Computed values

[PBE] rocksalt AgCl(001) slab (space group Fm-3m), t_film = 11.2 Å: γ_surf = 0.12 J/m²